Simulation summary

1. Ge1 Si1 W1 in I4mm: optB86b-vdW (remark: doubtful: it includes the strain energy of another functional's geometry) enthalpy of formation -0.10 eV/atom
2. In1 Pd2 Sb1 in P4/mmm, substitutional Al on the Sb site, 12.5% Al-doped: PBEsol (remark: doubtful: differences from other cells or methods may come from unequal k-meshes, smearings or other settings) N(E) within ~0.4 eV of E$_F$ 0.371 states/eV per atom